Calculated properties

formula & symmetry & method & excess enthalpy over a mechanical mixture of C2/m Sr$_2$Cd$_2$P$_3$ and C2/m Ca$_2$Cd$_2$P$_3$ [meV per atom] \\
\hline
ordered Sr$_{1.5}$Ca$_{0.5}$Cd$_2$P$_3$ & #8 & HSE06 & 8.612 \\